Simulation summary

| formula | system | theory | remark | solute segregation energy to the energetically preferred site from a substitutional site in bulk WSi2 (negative if bound) [eV] |
|---|---|---|---|---|
| Cl on the Si site at the (114)[1-10] symmetric tilt grain boundary in C11b WSi2 | one solute atom per 0.82 nm² | PBEsol | not checked against measurements | -1.73 |